Calculated properties

Within rev-vdW-DF2, the band of the Si-O stretch of OH bonded to Si (mixed with the bend of OH bonded to Si; one mode per cell) at the reacting site after the step O-H* + Si(nPr)Cl3 → O-Si(nPr)Cl2* + HCl on amorphous SiO₂ surface with 4.1 OH groups per nm² (cell covering 1.5 square nanometres) (remark: one small patch, and a learned potential made the glass; the product may have lower forms) is found to have an average interatomic distance in the bonds that stretch of 1.641 angstrom.
Within r²SCAN-D4//PBE0-D3(BJ), the gas-phase reaction [V(SMe)4]2 → 2 V(SMe)4 (remark: not checked against measurements; a ground state's spin is unsure) is found to have a 298 K dissociation enthalpy of 94.7 kJ mol⁻¹.
Within harmonic transition-state theory on optB88-vdW//rev-vdW-DF2, TaNBr₃(a) + H(a) → TaNBr₂(a) + HBr(a) on an ε-TaN(10-11) slab terminated by N atoms (remark: the same calculation in rev-vdW-DF2 missed its lab check on barriers; only an estimate, as no saddle converged) is found to have a lg(k_f/s⁻¹) at 200 °C, site-normalised, unit coverages of -12.0, a lg(k_f/s⁻¹) at 300 °C, site-normalised, unit coverages of -7.5, a lg(k_f/s⁻¹) at 400 °C, site-normalised, unit coverages of -4.3 and a log10 of the site-normalized backward rate constant in s⁻¹ at unit coverages, 300 °C of 10.0.
Within hybrid DFT (HSE06), Al incorporated on the Hf sublattice in ferroelectric orthorhombic HfO₂ (charge +1, spin 1, about C1 symmetry, nucleus: O with 3 Hf at 2.04 to 2.12 Å, 2.65 Å from the atom with the most spin) (remark: a lower, rearranged state exists; the electron may be partly the host's own) is found to have a p contribution to the site's PAW-sphere spin magnetisation of 0.028 electrons.
Pb incorporated on the Si sublattice in ordered Ge₀.₂₅Si₀.₇₅ (P-4m2) (ordered alloy, 2g site coordinated by 2 Si and 2 Ge, mean distance 2.38 Å) was studied in hybrid DFT (HSE06) (remark: this method missed its lab check), where its only stable charge state equals 0.00 e.
Within detailed balance with unit sticking on r²SCAN+rVV10//rev-vdW-DF2, MoF4 adsorbed on Si-terminated tetragonal MoSi2(112) (remark: the same calculation in rev-vdW-DF2 missed its lab check on binding energies; some starts fell apart, so it may be short-lived) is found to have a desorption rate constant at 200 °C, log10(k/s⁻¹) of -16.3, a desorption rate constant at 300 °C, log10(k/s⁻¹) of -10.3 and a desorption rate constant at 400 °C, log10(k/s⁻¹) of -6.1.
Within DFT (r2SCAN), β-Ga2O3 (C2/m) with Si on 4.17% of the Ga sites (1.6×10²¹ cm⁻³) (periodic array of neutral dopants, site beside 4 O, at the undoped r2SCAN lattice, site symmetry m, no spin-orbit coupling) (remark: the same calculation in HSE06 missed its lab check) is found to have a theoretical shift in bandgap energy from the undoped to the doped crystal (host-like band edges) of -0.017 eV.
A free-standing 0.32 nm thick (001) film of RhSi (Pnma) (4 atomic layers, both faces Si-terminated and cut 0.93 Å above the next Rh layer, 300 K, current along [100]) was studied in DFT (r2SCAN) (remark: not checked against measurements; the relaxation wasn't fully converged; magnetic here, unlike the bulk, perhaps spuriously; functionals differ widely on its moments), where its ballistic Landauer conductance per unit width at μ − E_F = -0.2 eV equals 2.72 G₀/nm, its ballistic Landauer conductance per unit width at μ − E_F = -0.1 eV equals 2.49 G₀/nm, its ballistic Landauer conductance per unit width at μ − E_F = +0.1 eV equals 2.62 G₀/nm and its ballistic Landauer conductance per unit width at μ − E_F = +0.2 eV equals 2.88 G₀/nm.
Within PBEsol on r²SCAN+rVV10 geometries, (0001)-oriented wurtzite AlN between shorted (111)-oriented tungsten electrodes (sharp-interface monodomain model, 8 cation planes, W (bcc, Im-3m) strained to the film's in-plane cell) (remark: the same calculation in r2SCAN+rVV10 missed its lab check; includes any change in the interface's bonding) is found to have a change in electron Schottky barrier height on polarization reversal (P away from minus toward the electrode) of 0.19 eV.
Within transition-state theory on HSE06-D3(BJ)//r²SCAN+rVV10, the reaction SiH4(g) → SiH3* + H* (dissociative adsorption; SiH3 goes to the Ge atom and H to the Ga atom) at the two atoms of one dimer (bare Ge and bare Ga) on clean Ge(001) 2×1 (cell cross-section 2.56 nm² parallel to the surface) (remark: r2SCAN+rVV10 missed its lab check on barriers) is found to have a log rate (base 10, s⁻¹ per free site) with the gas at 1 Torr as the initial state, at 300 °C of -0.3, a log rate (base 10, s⁻¹ per free site) with the gas at 1 Torr as the initial state, at 400 °C of 0.2, a log rate (base 10, s⁻¹ per free site) with the gas at 1 Torr as the initial state, at 500 °C of 0.6, a log10(k/s⁻¹) from the adsorbed state at 300 °C of 5.3, a log10(k/s⁻¹) from the adsorbed state at 400 °C of 6.3 and a log10(k/s⁻¹) from the adsorbed state at 500 °C of 7.0.
the gas-phase dissociation Se(iPr)Cl → Se(iPr) + Cl was studied in B2GP-PLYP-D3(BJ)//ωB97X-D3(BJ) (remark: not checked against measurements), where its bond dissociation energy (BDE) at 0 K equals 2.64 eV.
Within HSE06 on r²SCAN geometries, an O atom (bonded to 2 In and 1 Ga; 3.49 Å from the defect) at interstitial H (charge -1; as a hydroxyl; nearest metals In at 2.6 Å, Ga at 2.6 Å, In at 2.6 Å, Ga at 2.9 Å and Ga at 3.3 Å) in non-crystalline In–Ga–Zn oxide with [In]:[Ga]:[Zn] = 1:2:1 (remark: such values missed their lab check; a learned potential made the glass; metals trap two of the electrons, and in HSE06 such forms are almost never as stable as charge +1; includes a lasting rearrangement of the glass) is found to have a ¹⁷O NMR quadrupolar coupling parameter C_Q of 4.80 MHz.